Simulation summary

- the reaction SiCl* + H* → HCl* + Si* on Co/Si-terminated CoSi(100): r2SCAN+rVV10//rev-vdW-DF2 (remark: the same calculation in rev-vdW-DF2 missed its lab check; the slab's lower magnetic state isn't used) activation barrier from the separately adsorbed reactants 1.12 eV
- underdense amorphous InGaZnO4 of density 5.53 g/cm³, O atom (bonded to 2 In and 1 Zn; 3.07 Å from the defect) at an O vacancy (charge 0; the missing O was bonded to 3 In and 1 Ga; nearest metals In at 1.7 Å, Ga at 1.8 Å, In at 2.4 Å, In at 2.6 Å and Zn at 3.3 Å): DFT (r2SCAN) (remark: such values missed their lab check; a learned potential made the glass) quadrupole coupling C_Q of ¹⁷O 4.45 MHz, field-gradient asymmetry η 0.39